DFT results

[PBEsol] Mg2RuFeO6 (R3), R3 order with 100% unlike pairs (remark: doubtful): volume = 10.1 Å³ per atom
[MACE-MPA-0 (machine-learned potential)] Ba1 O2 Sr1 (No. 164): volume = 19.6 Å³ per atom
[r2SCAN] Se1 Te5 Y4 (No. 12), -2.4% equibiaxial strain in (010): volume = 32.9 Å³ per atom
[HSE06] As3 B2 In2 N1 (No. 38), at 3 GPa: volume = 16.8 Å³ per atom
[PET-OMat-S (machine-learned potential)] Al5 Ni4 Ti1 (No. 123): volume = 12.8 Å³ per atom
[HISS] Au5 Co1 Fe1 Pt1 (No. 25): volume = 16.5 Å³ per atom
[r2SCAN] Mo4 Sc1 W1 (No. 12), uniaxially strained by +1% along [001]: volume = 16.4 Å³ per atom
[PBEsol] Ge3SeTe2 (Pmmn), +1.2% uniaxial strain along [100]: volume = 24.6 Å³ per atom